crystal; space group; case; theory; remark; result
trigonal ordered NbWS₁.₅Se₂.₅; No. 156; neutral Se-on-S antisite (site 3 of 3), 36-atom simulation cell; rev-vdW-DF2; doubtful; DOS within ~0.4 eV of EF 0.373 states/eV per atom
rhombohedral Mg₂O₆SiTi; No. 146; -; DFT-PBE; -; "lattice constant a 4.962 angstrom; lattice constant c 13.72 angstrom; mass per unit volume 3.755 g/cm³; mean nearest-neighbour distance 1.871 angstrom; average nearest-neighbor distance around Si (CN = 6) 1.826 angstrom"